Relaxed structures from a DFT study of the reaction SiH3(NiPr2) → SiH3* + NiPr2* (dissociative adsorption) on bare anatase TiO2(101)

They can include metastable forms, forms that only their symmetry keeps from distorting, and reference structures, such as a clean host or a free molecule. Many lattices were held, and may come from another functional. Learned potentials proposed many of the starting structures, and made any amorphous part.

A slab (6 C, 17 H, 1 N, 96 O, 1 Si and 48 Ti atoms), relaxed in r2SCAN+rVV10 with the first 36 atoms held:
169
Lattice="11.3252 0 0 0 10.2475 0 0 0 32.5" pbc="T T F"
O 3.773 1.525 6
O 7.548 1.525 6
O 11.323 1.525 6
O 1.886 6.649 6
O 5.661 6.649 6
O 9.436 6.649 6
O 1.886 3.627 6.66
O 5.661 3.627 6.66
O 9.436 3.627 6.66
O 3.773 8.751 6.66
O 7.548 8.751 6.66
O 11.323 8.751 6.66
Ti 3.774 3.12 6.878
Ti 7.549 3.12 6.878
Ti 11.324 3.12 6.878
Ti 1.886 8.243 6.878
Ti 5.661 8.243 6.878
Ti 9.436 8.243 6.878
Ti 3.773 0.345 7.408
Ti 7.548 0.345 7.408
Ti 11.323 0.345 7.408
O 3.773 5.083 7.402
O 7.548 5.083 7.402
O 11.324 5.083 7.402
Ti 1.885 5.469 7.408
Ti 5.66 5.469 7.408
Ti 9.435 5.469 7.408
O 1.886 10.207 7.402
O 5.661 10.207 7.402
O 9.436 10.207 7.402
O 3.774 2.171 8.378
O 7.549 2.171 8.378
O 11.324 2.171 8.378
O 1.886 7.295 8.378
O 5.661 7.295 8.378
O 9.436 7.295 8.378
O 5.661 5.041 9.449
O 1.886 5.041 9.45
O 9.436 5.041 9.45
O 3.773 10.162 9.453
O 7.549 10.162 9.452
O 11.324 10.161 9.455
Ti -0.001 1.662 10.321
Ti 3.774 1.667 10.322
Ti 7.549 1.669 10.322
Ti 1.886 6.795 10.321
Ti 5.662 6.795 10.321
Ti 9.438 6.794 10.321
O 1.886 2.067 10.37
O 5.661 2.068 10.369
O 9.437 2.068 10.37
O -0.001 7.194 10.37
O 3.774 7.194 10.369
O 7.549 7.195 10.369
O -0.001 3.564 10.941
O 3.774 3.564 10.94
O 7.549 3.564 10.94
O 1.886 8.687 10.95
O 5.661 8.687 10.949
O 9.437 8.687 10.95
Ti 1.885 3.949 10.987
Ti 5.661 3.949 10.986
Ti 9.438 3.949 10.987
Ti 3.773 9.074 10.994
Ti 7.548 9.074 10.991
Ti 11.323 9.072 11.003
O -0.001 0.605 11.847
O 3.774 0.607 11.845
O 7.549 0.608 11.844
O 1.885 5.734 11.844
O 5.662 5.732 11.842
O 9.439 5.733 11.843
O 1.887 3.53 12.954
O 5.661 3.528 12.954
O 9.436 3.53 12.955
O 0.001 8.644 12.977
O 3.772 8.647 12.968
O 7.553 8.651 12.962
Ti -0.001 0.174 13.818
Ti 3.774 0.182 13.815
Ti 7.549 0.187 13.814
Ti 1.887 5.316 13.807
Ti 5.664 5.314 13.807
Ti 9.44 5.315 13.809
O 1.887 0.569 13.86
O 5.661 0.57 13.86
O 9.437 0.57 13.86
O 0.001 5.701 13.865
O 3.774 5.7 13.86
O 7.551 5.701 13.857
O 0 2.067 14.424
O 3.774 2.066 14.43
O 7.55 2.067 14.43
O 5.663 7.19 14.438
Ti 1.884 2.464 14.471
Ti 5.66 2.467 14.475
Ti 9.44 2.465 14.473
O 1.888 7.186 14.46
O 9.438 7.188 14.451
Ti 0 7.587 14.523
Ti 3.776 7.589 14.498
Ti 7.551 7.593 14.486
O 1.886 4.219 15.342
O 5.665 4.222 15.342
O 9.439 4.221 15.344
O 3.773 9.348 15.358
O 7.55 9.35 15.354
O 11.323 9.352 15.364
O 1.879 1.974 16.419
O 5.664 1.973 16.425
O 9.445 1.973 16.42
O 3.796 7.098 16.447
O 7.544 7.104 16.432
O 11.32 7.103 16.47
Ti 1.89 3.819 17.364
Ti 5.665 3.807 17.378
Ti 9.437 3.813 17.374
O 0.001 4.203 17.382
O 3.782 4.202 17.365
O 7.549 4.197 17.367
Ti 3.771 8.932 17.397
Ti 7.548 8.931 17.397
Ti 11.322 8.92 17.409
O 1.885 9.324 17.398
O 5.662 9.323 17.395
O 9.436 9.324 17.396
Ti 1.883 1.036 17.921
Ti 5.661 1.031 17.926
Ti 9.438 1.033 17.922
Ti 7.549 6.152 17.927
Ti -0.001 6.142 18
Ti 3.785 6.151 17.955
O 9.425 5.647 18.147
O 1.901 5.656 18.121
O 3.773 0.53 18.156
O 7.549 0.527 18.156
O 11.324 0.535 18.169
O 5.671 5.641 18.161
O 1.905 2.644 18.788
O 5.658 2.635 18.798
O 9.422 2.639 18.79
O 3.772 7.768 18.813
O 7.549 7.753 18.806
O 11.317 7.774 18.834
H 0.045 5.221 19.948
H 3.728 4.214 20.035
H 11.272 2.797 20.401
H 3.563 5.959 20.489
C 3.901 4.965 20.812
H 4.977 5.028 20.994
H 1.406 6.786 21.164
Si 0.652 5.525 21.3
C 11.28 2.61 21.475
H 11.03 1.558 21.634
H 2.052 2.274 21.585
N 1.719 4.309 21.841
H 10.483 3.2 21.943
C 1.31 2.915 22.088
C 3.15 4.572 22.084
H 10.774 5.724 22.145
H 3.569 3.613 22.414
H 3.021 6.578 22.903
C 3.383 5.589 23.197
H 4.45 5.68 23.42
C 1.314 2.593 23.582
H 1.08 1.537 23.748
H 2.286 2.795 24.039
H 0.562 3.199 24.098
H 2.86 5.292 24.11

A slab (6 C, 17 H, 1 N, 96 O, 1 Si and 48 Ti atoms), relaxed in r2SCAN+rVV10 with the first 36 atoms held:
169
Lattice="11.3252 0 0 0 10.2475 0 0 0 32.5" pbc="T T F"
O 3.773 1.525 6
O 7.548 1.525 6
O 11.323 1.525 6
O 1.885 6.649 6
O 5.661 6.649 6
O 9.436 6.649 6
O 1.886 3.627 6.66
O 5.661 3.627 6.66
O 9.436 3.627 6.66
O 3.773 8.751 6.66
O 7.548 8.751 6.66
O 11.323 8.751 6.66
Ti 3.774 3.12 6.878
Ti 7.549 3.12 6.878
Ti 11.324 3.12 6.878
Ti 1.886 8.243 6.878
Ti 5.661 8.243 6.878
Ti 9.436 8.243 6.878
Ti 3.773 0.345 7.408
Ti 7.548 0.345 7.408
Ti 11.323 0.345 7.408
O 3.773 5.083 7.402
O 7.548 5.083 7.402
O 11.323 5.083 7.402
Ti 1.885 5.469 7.408
Ti 5.66 5.469 7.408
Ti 9.435 5.469 7.408
O 1.886 10.207 7.402
O 5.661 10.207 7.402
O 9.436 10.207 7.402
O 3.773 2.171 8.378
O 7.549 2.171 8.378
O 11.324 2.171 8.378
O 1.886 7.295 8.378
O 5.661 7.295 8.378
O 9.436 7.295 8.378
O 7.548 10.164 9.449
O 1.884 5.034 9.462
O 5.659 5.039 9.452
O 9.437 5.038 9.452
O 3.774 10.164 9.455
O 11.324 10.165 9.453
Ti 3.775 1.665 10.321
Ti 7.549 1.669 10.321
Ti 11.321 1.669 10.32
Ti 1.889 6.772 10.301
Ti 5.661 6.793 10.321
Ti 9.438 6.793 10.321
O 1.885 2.068 10.373
O 5.661 2.068 10.371
O 9.436 2.069 10.371
O 0.003 7.189 10.373
O 3.772 7.19 10.373
O 7.549 7.191 10.369
O 3.773 3.561 10.948
O 7.548 3.563 10.949
O 1.887 8.687 10.941
O 5.66 8.687 10.94
O 9.438 8.688 10.938
O 11.323 3.561 10.953
Ti 1.886 3.922 11.038
Ti 5.659 3.948 10.994
Ti 9.435 3.952 10.995
Ti 0.006 9.069 10.991
Ti 3.767 9.07 10.998
Ti 7.548 9.071 10.988
O 0.008 0.616 11.848
O 3.762 0.614 11.85
O 7.549 0.608 11.841
O 1.894 5.73 11.845
O 5.663 5.733 11.844
O 9.436 5.734 11.842
O 1.887 3.52 13.004
O 5.644 3.528 12.961
O 9.441 3.534 12.968
O 3.781 8.662 12.964
O 7.549 8.656 12.955
O 11.319 8.666 12.955
Ti 3.776 0.196 13.813
Ti 7.547 0.195 13.807
Ti 11.317 0.205 13.803
Ti 1.892 5.295 13.751
Ti 5.667 5.319 13.807
Ti 9.441 5.32 13.814
O 0.005 5.704 13.845
O 1.883 0.592 13.9
O 5.657 0.578 13.864
O 9.438 0.585 13.865
O 3.775 5.693 13.87
O 7.553 5.704 13.855
O 7.545 2.077 14.413
O 1.891 7.205 14.401
O 5.662 7.194 14.434
O 9.441 7.198 14.43
O 3.772 2.069 14.483
O 11.318 2.068 14.485
Ti 5.663 2.475 14.492
Ti 9.432 2.481 14.498
Ti 0.015 7.586 14.467
Ti 3.765 7.588 14.488
Ti 7.553 7.599 14.479
Ti 1.884 2.413 14.647
O 5.694 4.229 15.344
O 0.015 9.354 15.342
O 7.556 9.356 15.342
O 9.455 4.245 15.358
O 1.868 4.279 15.364
O 3.758 9.357 15.353
O 5.686 1.984 16.441
O 9.354 2.012 16.436
O 0.023 7.12 16.406
O 3.753 7.121 16.428
O 7.551 7.111 16.428
O 1.876 2.079 16.571
Ti 1.884 3.835 17.212
O 3.786 4.252 17.293
Ti 11.322 8.996 17.331
O 5.668 9.348 17.34
Ti 5.654 3.834 17.375
Ti 9.442 3.828 17.403
O 0.012 4.206 17.424
O 7.555 4.212 17.402
Ti 7.544 8.94 17.391
Ti 3.798 8.954 17.365
O 9.425 9.337 17.373
O 1.906 9.379 17.48
Ti 9.419 1.049 17.927
Ti 0.014 6.199 17.92
Ti 3.767 6.164 17.939
Ti 7.552 6.164 17.926
O 11.286 0.603 18.011
Ti 5.673 1.053 17.953
O 1.885 5.695 18.144
O 5.67 5.66 18.147
O 9.444 5.674 18.15
O 7.534 0.522 18.205
O 3.823 0.51 18.256
Ti 1.899 0.875 18.426
O 9.454 2.649 18.815
O 5.611 2.672 18.808
O 3.845 7.777 18.789
O 7.54 7.77 18.802
O 11.306 7.809 18.766
O 2.128 2.869 18.973
H 3.67 4.753 19.907
H 2.87 9.078 20.061
H 10.382 9.742 20.07
N 1.561 0.404 20.228
H 0.157 1.9 20.301
Si 2.7 3.681 20.289
C 10.465 0.147 20.943
C 0.41 1.022 20.911
C 2.375 9.606 20.877
H 9.585 0.797 21.002
H 1.572 4.35 20.982
H 0.79 8.123 20.976
H 4.107 0.633 21.188
H 3.416 2.775 21.202
C 1.574 8.532 21.613
H 10.446 9.74 21.817
C 3.499 10.168 21.751
H 2.26 7.721 21.875
H 4.148 9.344 22.065
C 0.692 1.534 22.326
H 1.563 2.188 22.37
H 1.131 8.899 22.542
H 3.126 0.419 22.648
H 11.148 2.101 22.67
H 0.85 0.71 23.025

A slab (6 C, 17 H, 1 N, 96 O, 1 Si and 48 Ti atoms), relaxed in r2SCAN+rVV10 with the first 36 atoms held:
169
Lattice="11.3252 0 0 0 10.2475 0 0 0 32.5" pbc="T T F"
O 3.773 1.525 6
O 7.548 1.525 6
O 11.323 1.525 6
O 1.885 6.649 6
O 5.661 6.649 6
O 9.436 6.649 6
O 1.886 3.627 6.66
O 5.661 3.627 6.66
O 9.436 3.627 6.66
O 3.773 8.751 6.66
O 7.548 8.751 6.66
O 11.323 8.751 6.66
Ti 3.774 3.12 6.878
Ti 7.549 3.12 6.878
Ti 11.324 3.12 6.878
Ti 1.886 8.243 6.878
Ti 5.661 8.243 6.878
Ti 9.436 8.243 6.878
Ti 3.773 0.345 7.408
Ti 7.548 0.345 7.408
Ti 11.323 0.345 7.408
O 3.773 5.083 7.402
O 7.548 5.083 7.402
O 11.323 5.083 7.402
Ti 1.885 5.469 7.408
Ti 5.66 5.469 7.408
Ti 9.435 5.469 7.408
O 1.886 10.207 7.402
O 5.661 10.207 7.402
O 9.436 10.207 7.402
O 3.773 2.171 8.378
O 7.549 2.171 8.378
O 11.324 2.171 8.378
O 1.886 7.295 8.378
O 5.661 7.295 8.378
O 9.436 7.295 8.378
O 7.548 10.164 9.45
O 1.884 5.034 9.461
O 5.66 5.039 9.451
O 9.437 5.037 9.452
O 3.774 10.163 9.455
O 11.323 10.165 9.453
Ti 3.774 1.664 10.321
Ti 7.549 1.667 10.321
Ti 11.321 1.667 10.32
Ti 1.888 6.771 10.3
Ti 5.661 6.793 10.32
Ti 9.438 6.792 10.322
O 1.885 2.067 10.372
O 5.661 2.066 10.371
O 9.435 2.069 10.371
O 0.002 7.189 10.373
O 3.772 7.19 10.372
O 7.548 7.191 10.369
O 3.773 3.561 10.947
O 7.548 3.562 10.948
O 1.887 8.687 10.941
O 5.66 8.687 10.94
O 9.438 8.687 10.938
O 11.322 3.561 10.953
Ti 1.885 3.921 11.039
Ti 5.659 3.947 10.991
Ti 9.435 3.951 10.994
Ti 0.005 9.068 10.992
Ti 3.766 9.069 10.997
Ti 7.548 9.07 10.989
O 0.007 0.614 11.848
O 3.76 0.614 11.849
O 7.549 0.607 11.842
O 1.893 5.729 11.844
O 5.663 5.731 11.843
O 9.435 5.733 11.842
O 1.887 3.52 13.001
O 5.644 3.525 12.96
O 9.439 3.532 12.967
O 3.782 8.662 12.962
O 7.55 8.654 12.957
O 11.317 8.664 12.956
Ti 1.89 5.292 13.748
Ti 3.774 0.195 13.812
Ti 7.545 0.193 13.808
Ti 11.316 0.2 13.804
Ti 5.666 5.317 13.805
Ti 9.44 5.318 13.815
O 0.003 5.703 13.845
O 1.882 0.589 13.9
O 5.656 0.577 13.862
O 9.437 0.581 13.866
O 3.774 5.691 13.869
O 7.552 5.703 13.855
O 7.545 2.074 14.415
O 1.889 7.205 14.396
O 5.661 7.192 14.433
O 9.439 7.195 14.434
O 3.772 2.067 14.483
O 11.317 2.067 14.478
Ti 5.661 2.473 14.488
Ti 9.432 2.478 14.493
Ti 0.014 7.583 14.47
Ti 3.763 7.585 14.484
Ti 7.551 7.597 14.481
Ti 1.882 2.409 14.65
O 5.694 4.226 15.342
O 0.013 9.352 15.345
O 7.546 9.355 15.346
O 9.452 4.241 15.358
O 1.864 4.28 15.361
O 3.756 9.355 15.351
O 5.689 1.981 16.44
O 9.368 2.003 16.434
O 0.029 7.114 16.408
O 3.746 7.12 16.422
O 7.547 7.11 16.429
O 1.871 2.08 16.566
Ti 1.883 3.829 17.206
O 3.785 4.251 17.284
Ti 11.324 8.987 17.338
Ti 5.652 3.832 17.372
Ti 9.441 3.822 17.404
O 0.01 4.198 17.427
O 7.553 4.206 17.404
Ti 7.534 8.94 17.394
Ti 3.771 8.951 17.361
O 5.657 9.349 17.365
O 9.422 9.336 17.376
O 1.896 9.369 17.492
Ti 9.421 1.039 17.921
Ti 5.667 1.051 17.95
Ti 0.014 6.192 17.922
Ti 3.766 6.161 17.933
Ti 7.552 6.161 17.925
O 11.296 0.586 18.044
O 1.886 5.69 18.147
O 5.668 5.659 18.143
O 9.442 5.667 18.148
O 3.793 0.529 18.224
O 7.533 0.527 18.199
Ti 1.907 0.874 18.478
O 9.452 2.64 18.815
O 5.6 2.669 18.807
O 3.826 7.777 18.779
O 7.538 7.767 18.803
O 11.294 7.797 18.769
O 2.135 2.875 18.975
H 3.705 4.749 19.89
H 0.091 1.815 20.12
H 10.469 9.615 20.092
N 1.63 0.433 20.31
Si 2.701 3.712 20.278
H 2.13 7.961 20.344
H 4.277 9.385 20.328
C 0.374 1.038 20.839
C 10.516 0.062 20.932
H 1.578 4.425 20.933
H 9.583 0.635 20.992
H 4.225 0.78 21.027
H 3.379 2.812 21.231
C 3.906 9.99 21.155
C 1.95 8.42 21.316
C 2.389 9.887 21.299
H 0.891 8.313 21.552
H 10.575 9.705 21.84
H 2.53 7.878 22.07
H 4.365 9.605 22.07
C 0.521 1.744 22.192
H 2.15 0.072 22.277
H 1.434 2.335 22.269
H 10.994 2.417 22.322
H 0.506 1.035 23.024

A slab (6 C, 17 H, 1 N, 96 O, 1 Si and 48 Ti atoms), relaxed in r2SCAN+rVV10 with the first 36 atoms held:
169
Lattice="11.3252 0 0 0 10.2475 0 0 0 32.5" pbc="T T F"
O 3.773 1.525 6
O 7.548 1.525 6
O 11.323 1.525 6
O 1.885 6.649 6
O 5.661 6.649 6
O 9.436 6.649 6
O 1.886 3.627 6.66
O 5.661 3.627 6.66
O 9.436 3.627 6.66
O 3.773 8.751 6.66
O 7.548 8.751 6.66
O 11.323 8.751 6.66
Ti 3.774 3.12 6.878
Ti 7.549 3.12 6.878
Ti 11.324 3.12 6.878
Ti 1.886 8.243 6.878
Ti 5.661 8.243 6.878
Ti 9.436 8.243 6.878
Ti 3.773 0.345 7.408
Ti 7.548 0.345 7.408
Ti 11.323 0.345 7.408
O 3.773 5.083 7.402
O 7.548 5.083 7.402
O 11.323 5.083 7.402
Ti 1.885 5.469 7.408
Ti 5.66 5.469 7.408
Ti 9.435 5.469 7.408
O 1.886 10.207 7.402
O 5.661 10.207 7.402
O 9.436 10.207 7.402
O 3.773 2.171 8.378
O 7.549 2.171 8.378
O 11.324 2.171 8.378
O 1.886 7.295 8.378
O 5.661 7.295 8.378
O 9.436 7.295 8.378
O 7.549 10.164 9.45
O 1.885 5.034 9.462
O 5.66 5.039 9.45
O 9.438 5.038 9.452
O 3.774 10.164 9.454
O 11.324 10.165 9.453
Ti 3.775 1.665 10.321
Ti 7.55 1.668 10.321
Ti 11.323 1.667 10.321
Ti 1.888 6.771 10.301
Ti 5.662 6.793 10.32
Ti 9.439 6.793 10.321
O 1.886 2.068 10.373
O 5.662 2.067 10.37
O 9.437 2.069 10.371
O 0.003 7.189 10.374
O 3.772 7.19 10.373
O 7.549 7.191 10.369
O 3.774 3.561 10.948
O 7.549 3.563 10.946
O 1.887 8.687 10.942
O 5.661 8.687 10.94
O 9.438 8.687 10.94
O 11.323 3.561 10.953
Ti 1.887 3.922 11.04
Ti 5.66 3.948 10.991
Ti 9.437 3.95 10.992
Ti 0.006 9.07 10.993
Ti 3.766 9.069 10.997
Ti 7.548 9.071 10.989
O 0.01 0.614 11.848
O 3.763 0.614 11.849
O 7.55 0.608 11.843
O 1.891 5.731 11.846
O 5.663 5.731 11.843
O 9.437 5.733 11.842
O 1.889 3.522 13.002
O 5.65 3.525 12.959
O 9.44 3.531 12.964
O 3.782 8.662 12.962
O 7.55 8.655 12.957
O 11.319 8.665 12.959
Ti 3.777 0.194 13.811
Ti 7.549 0.194 13.809
Ti 11.32 0.199 13.81
Ti 1.89 5.29 13.752
Ti 5.667 5.317 13.806
Ti 9.442 5.319 13.812
O 1.886 0.586 13.899
O 5.66 0.576 13.864
O 9.44 0.582 13.862
O 0.004 5.703 13.851
O 3.774 5.692 13.868
O 7.553 5.702 13.856
O 7.549 2.073 14.425
O 1.889 7.205 14.399
O 5.663 7.193 14.431
O 9.441 7.195 14.432
O 3.774 2.068 14.476
O 11.322 2.068 14.47
Ti 5.662 2.474 14.487
Ti 9.435 2.476 14.489
Ti 0.015 7.588 14.473
Ti 3.763 7.584 14.483
Ti 7.552 7.596 14.479
Ti 1.885 2.407 14.649
O 5.687 4.228 15.342
O 7.558 9.355 15.345
O 9.452 4.238 15.354
O 1.866 4.275 15.365
O 0.015 9.357 15.352
O 3.759 9.355 15.352
O 5.68 1.983 16.438
O 9.402 1.994 16.432
O 0.024 7.123 16.411
O 3.75 7.118 16.419
O 7.55 7.112 16.426
O 1.873 2.068 16.562
Ti 1.886 3.802 17.208
O 3.782 4.233 17.3
Ti 5.651 3.829 17.374
Ti 9.435 3.826 17.392
O 0.01 4.189 17.43
O 7.551 4.213 17.386
Ti 7.545 8.942 17.39
Ti 0.007 8.977 17.36
Ti 3.782 8.956 17.357
O 5.666 9.344 17.356
O 9.44 9.343 17.382
O 1.895 9.38 17.487
Ti 9.422 1.048 17.93
Ti 5.666 1.051 17.946
Ti 0.02 6.175 17.911
Ti 3.764 6.161 17.929
Ti 7.55 6.162 17.921
O 11.3 0.59 18.149
O 1.888 5.683 18.13
O 5.666 5.659 18.141
O 9.443 5.667 18.138
O 3.809 0.524 18.241
O 7.541 0.525 18.191
Ti 1.883 0.845 18.533
O 5.622 2.665 18.807
O 9.411 2.652 18.807
O 3.826 7.775 18.775
O 7.547 7.769 18.799
O 11.322 7.776 18.772
O 2.093 2.854 19.005
H 3.684 4.713 19.894
H 3.513 9.493 20.145
H 10.108 10.063 20.196
N 1.707 0.261 20.333
Si 2.58 3.782 20.283
H 11.138 2.302 20.372
H 1.763 7.812 20.605
H 1.461 4.622 20.768
H 11.009 8.742 20.914
C 2.795 9.689 20.936
C 10.71 9.776 21.063
C 0.576 0.464 21.278
C 0.099 1.908 21.35
H 3.106 2.942 21.374
C 2.302 8.321 21.406
H 4.062 1.059 21.643
H 3.172 7.713 21.672
H 0.861 2.552 21.791
H 10.057 9.838 21.939
C 3.55 0.181 22.04
H 10.539 1.967 21.99
H 0.974 0.217 22.269
H 1.657 8.389 22.287
H 4.303 9.759 22.466
H 2.897 0.506 22.856

A slab (6 C, 17 H, 1 N, 96 O, 1 Si and 48 Ti atoms), relaxed in r2SCAN+rVV10 with the first 36 atoms held:
169
Lattice="11.3252 0 0 0 10.2475 0 0 0 32.5" pbc="T T F"
O 3.773 1.525 6
O 7.548 1.525 6
O 11.323 1.525 6
O 1.886 6.649 6
O 5.661 6.649 6
O 9.436 6.649 6
O 1.886 3.627 6.66
O 5.661 3.627 6.66
O 9.436 3.627 6.66
O 3.773 8.751 6.66
O 7.548 8.751 6.66
O 11.323 8.751 6.66
Ti 3.774 3.12 6.878
Ti 7.549 3.12 6.878
Ti 11.324 3.12 6.878
Ti 1.886 8.243 6.878
Ti 5.661 8.243 6.878
Ti 9.436 8.243 6.878
Ti 3.773 0.345 7.408
Ti 7.548 0.345 7.408
Ti 11.323 0.345 7.408
O 3.773 5.083 7.402
O 7.548 5.083 7.402
O 11.324 5.083 7.402
Ti 1.885 5.469 7.408
Ti 5.66 5.469 7.408
Ti 9.435 5.469 7.408
O 1.886 10.207 7.402
O 5.661 10.207 7.402
O 9.436 10.207 7.402
O 3.774 2.171 8.378
O 7.549 2.171 8.378
O 11.324 2.171 8.378
O 1.886 7.295 8.378
O 5.661 7.295 8.378
O 9.436 7.295 8.378
O 7.548 10.164 9.449
O 1.885 5.034 9.461
O 5.659 5.039 9.451
O 9.437 5.038 9.451
O 3.774 10.164 9.455
O 11.324 10.166 9.453
Ti 3.775 1.666 10.321
Ti 7.549 1.67 10.321
Ti 11.32 1.669 10.319
Ti 1.889 6.774 10.301
Ti 5.661 6.795 10.32
Ti 9.438 6.794 10.321
O 1.886 2.069 10.372
O 5.661 2.069 10.369
O 9.436 2.07 10.37
O 0.003 7.19 10.372
O 3.772 7.191 10.371
O 7.549 7.193 10.366
O 3.773 3.561 10.949
O 1.887 8.687 10.943
O 5.66 8.687 10.942
O 9.438 8.687 10.94
O 7.548 3.563 10.95
O 11.323 3.561 10.954
Ti 1.886 3.923 11.036
Ti 5.659 3.949 10.992
Ti 9.435 3.952 10.994
Ti 0.006 9.069 10.992
Ti 3.767 9.072 10.998
Ti 7.548 9.071 10.987
O 0.009 0.616 11.847
O 3.763 0.615 11.849
O 7.55 0.609 11.84
O 1.893 5.731 11.843
O 5.663 5.734 11.842
O 9.436 5.735 11.84
O 1.886 3.52 13.003
O 5.644 3.529 12.959
O 9.441 3.534 12.967
O 3.781 8.663 12.963
O 7.55 8.656 12.954
O 11.32 8.667 12.954
Ti 1.892 5.295 13.75
Ti 3.776 0.196 13.813
Ti 7.547 0.197 13.806
Ti 11.317 0.205 13.803
Ti 5.669 5.321 13.806
Ti 9.442 5.321 13.814
O 0.005 5.706 13.843
O 1.884 0.592 13.899
O 5.657 0.579 13.863
O 9.439 0.586 13.864
O 3.775 5.695 13.867
O 7.554 5.705 13.853
O 7.546 2.077 14.412
O 1.891 7.205 14.403
O 5.663 7.194 14.435
O 9.442 7.199 14.43
O 3.773 2.069 14.483
O 11.319 2.068 14.485
Ti 5.662 2.477 14.489
Ti 9.432 2.481 14.496
Ti 0.014 7.586 14.467
Ti 3.765 7.587 14.487
Ti 7.553 7.601 14.479
Ti 1.884 2.414 14.645
O 5.694 4.231 15.341
O 0.015 9.354 15.341
O 7.557 9.357 15.341
O 9.455 4.247 15.356
O 1.868 4.28 15.362
O 3.758 9.357 15.352
O 5.688 1.986 16.439
O 9.356 2.013 16.434
O 0.023 7.121 16.406
O 3.755 7.121 16.426
O 7.553 7.112 16.427
O 1.875 2.08 16.571
Ti 1.885 3.837 17.211
O 3.787 4.253 17.29
Ti 11.323 8.996 17.333
O 5.669 9.348 17.339
Ti 5.655 3.834 17.373
Ti 9.443 3.829 17.403
O 0.012 4.208 17.422
O 7.556 4.213 17.399
Ti 7.545 8.94 17.391
Ti 3.8 8.955 17.363
O 9.425 9.336 17.374
O 1.907 9.381 17.478
Ti 9.42 1.049 17.925
Ti 0.015 6.2 17.92
Ti 3.769 6.164 17.938
Ti 7.553 6.164 17.924
O 11.285 0.603 18.011
Ti 5.674 1.054 17.95
O 1.886 5.696 18.141
O 5.671 5.661 18.145
O 3.825 0.512 18.249
O 7.535 0.522 18.204
O 9.445 5.673 18.152
Ti 1.901 0.878 18.418
O 9.454 2.65 18.813
O 5.611 2.672 18.805
O 3.847 7.777 18.786
O 7.54 7.769 18.801
O 11.309 7.81 18.766
O 2.129 2.873 18.97
H 3.667 4.759 19.906
H 2.871 9.082 20.042
H 10.394 9.739 20.072
N 1.566 0.409 20.222
H 0.156 1.899 20.304
Si 2.696 3.688 20.287
C 10.478 0.138 20.948
C 0.417 1.021 20.912
C 2.39 9.614 20.863
H 9.594 0.782 21.016
H 1.565 4.357 20.974
H 0.813 8.125 20.993
H 4.123 0.646 21.138
H 3.411 2.785 21.204
C 1.604 8.542 21.617
C 3.528 10.181 21.714
H 10.469 9.728 21.819
H 2.298 7.736 21.874
H 4.183 9.361 22.021
C 0.704 1.531 22.326
H 1.569 2.194 22.366
H 1.171 8.912 22.55
H 3.169 0.436 22.615
H 11.157 2.089 22.678
H 0.875 0.708 23.022
